Calculated properties

Ba2ZrTiO6 (P4/mmm), +0.75% biaxial strain in the (001) plane by rigid-ion Morse (force field) => volume 13.9 Å³ per atom